{"formula": "O8 Rh1 S2 Tl1", "sg": "C2/m", "xc": "DFT (r2SCAN)", "mean Bader charge (Tl) [e]": 0.90, "mean Bader charge (Rh) [e]": 1.58, "mean Bader charge (S) [e]": 4.05, "mean Bader charge (O) [e]": -1.32}
{"formula": "Fe8 V1", "sg": "I4/mmm", "xc": "DFT (r2SCAN)", "mean Bader charge (V) [e]": 0.83, "mean Bader charge (Fe) [e]": -0.10}
{"formula": "Fe1 Ge2 In3 La3", "sg": "P-62m", "xc": "DFT (r2SCAN)", "mean Bader charge (La) [e]": 1.37, "mean Bader charge (Fe) [e]": -0.43, "mean Bader charge (In) [e]": -0.30, "mean Bader charge (Ge) [e]": -1.38}
{"formula": "As1 Sb1 Sc2 Zr2", "sg": "I4mm", "xc": "DFT (r2SCAN)", "mean Bader charge (Sc) [e]": 1.45, "mean Bader charge (Zr) [e]": 0.54, "mean Bader charge (Sb) [e]": -1.99, "mean Bader charge (As) [e]": -1.98}
{"formula": "Mn1 Ni2 Pt6", "sg": "C2/m", "xc": "DFT (r2SCAN)", "mean Bader charge (Mn) [e]": 1.06, "mean Bader charge (Ni) [e]": 0.45, "mean Bader charge (Pt) [e]": -0.33}
{"formula": "Ga5 Rh1 Ti1", "sg": "P4/mmm", "xc": "DFT (r2SCAN)", "mean Bader charge (Ti) [e]": 1.22, "mean Bader charge (Rh) [e]": -1.04, "mean Bader charge (Ga) [e]": -0.04}
{"formula": "TiMnSi", "sg": "P-62m", "xc": "DFT (r2SCAN)", "mean Bader charge (Ti) [e]": 1.32, "mean Bader charge (Mn) [e]": 0.08, "mean Bader charge (Si) [e]": -1.40}
{"formula": "C18H28CuN6O10", "sg": "P-1", "xc": "r2SCAN+rVV10", "mean Bader charge (N) [e]": -0.64, "mean Bader charge (H) [e]": 0.26, "mean Bader charge (Cu) [e]": 1.09, "mean Bader charge (C) [e]": 0.29, "mean Bader charge (O) [e]": -0.96}